Computed values

With HSE06, we obtain for SrZnAsF in P4/nmm a computed least direct gap of 1.51 eV.
With optB86b-vdW, we obtain for Cu5AuI6 in C222 a computed least direct gap of 0.91 eV.
With HSE06, we obtain for K2AgVS4 in Fddd a computed least direct gap of 2.40 eV.
Calculations on BaP2 in P21/c with HSE06 yield a computed least direct gap of 1.12 eV.
Calculations on RuOsGe3 in P-4c2 with HSE06 yield a computed least direct gap of 0.99 eV and a computed band gap with spin-orbit coupling of 0.99 eV.
With HSE06, we obtain for NaNbN2 in P63/mmc a computed least direct gap of 2.26 eV.
Calculations on Cs2PbGeBr6 in Fm-3m with HSE06 yield a computed least direct gap of 1.49 eV.
In the lab, K3Ta3O6(BO3)2 (P-62m) shows a band gap of 4.0 eV (tungsten bronze) and a band gap of 4.1 eV (powder, solid-state synthesis, later study). With HSE06, we obtain for K3Ta3O6(BO3)2 in P-62m a computed least direct gap of 4.39 eV and a computed band gap with spin-orbit coupling of 4.21 eV.